With r2SCAN+rVV10 with HSE06 band edges, we obtain for a thallium-on-selenium antisite defect (TlSe) in Tl₃BSe₃ [P2₁/m, #11] (Wyckoff 2e, x = 0.31, y = 0.25, z = 0.55) (remark: further charges may be stable) a 0–0 transition energy for electron capture starting from charge state +3 of 0.70 eV, a relaxation energy for electron capture in charge state +3 of 0.41 eV, a mean phonon energy Eph for capture of an electron by the +3 charge state of 9 meV, a Huang–Rhys factor (lower bound) for electron capture in the +3 charge state of 46.2 and a classical nonradiative multiphonon (NMP) barrier for electron capture in charge state +3 of 0.05 eV. Calculations on an indium vacancy (VIn) in Cu₂InAlTe₄ (copper indium aluminum telluride) [I4̄, #82] (optimal growth conditions for forming the defect) with r2SCAN+rVV10 with HSE06 band edges (remark: further charges may be stable) yield a charge-state 0 formation energy (EF at the VB maximum) of 2.29 eV, a charge-state -1 formation energy (EF at the VB maximum) of 2.34 eV, a charge-state -2 formation energy (EF at the VB maximum) of 2.71 eV and a charge-state -3 formation energy (EF at the VB maximum) of 3.45 eV.